Calculated properties

Formula, System, Method, Remark, "σ of the vertical level E − E_V over sites, q = +1 → 0 [eV]"
Si0.3333O0.6667 glass, Ni(i), HSE, this method missed its lab check; a learned potential made the glass; HSE06 spreads holes too much in silica, 0.15